DFT results

| Crystal | Functional | Remark | Formation energy (against CH4(g), H2O(g) and H2(g)) [eV] |
|---|---|---|---|
| CH2C(C)O adsorbed on Ru(10-15) | rev-vdW-DF2 | this method missed its lab check | 1.95 |